First-principles data

ZrTa₃Ge₂ (space group Fmm2, orthorhombic) was studied in hybrid DFT (HSE06), where its volume per atom equals 17.4 Å³ per atom.
Within r²SCAN+rVV10, InGeCrF6 (space group P3) (on the lattice of InSnCrF6) (remark: doubtful) is found to have a lowest Γ-point phonon frequency excluding acoustic modes (imaginary reported as negative) of 64.99 cm^-1.
Sc₂C (space group Fd3̄m, cubic) was studied in DFT (r2SCAN) (remark: without LO-TO splitting), where its highest Γ-point phonon frequency equals 616 cm^-1.
Within DFT-PBEsol, HgHfCl₆ (space group R3̄, rhombohedral) (uniaxial [0001] strain of +3%) is found to have a ΔE vs. the undeformed cell of 2.414 meV per atom and a uniaxial stress σ (positive in tension) of 1.034 GPa.
HfSnS2Se2 (space group Cm) (-4.5% uniaxial strain along [001], other dimensions held) was studied in r²SCAN+D3(BJ), where its average DOS within approximately ±0.2 eV of the Fermi level equals 0.067 states/eV per atom, its ΔE vs. the undeformed cell equals 17.91 meV per atom and its uniaxial stress σ (positive in tension) equals -5.389 GPa.
Fr₂ZnH₄ (space group I4/mmm, tetragonal) was studied in SOGGA (remark: without LO-TO splitting), where its highest Γ-point phonon frequency equals 1291 cm^-1.
Within DFT (r2SCAN), SrLaIr2P2 (space group P-3m1) is found to have a formation energy of -1.14 eV per atom.
Within DFT (r2SCAN), Mn5Al2 (space group C2/m) (at 6 GPa) is found to have a volume per atom of 10.9 Å³ per atom.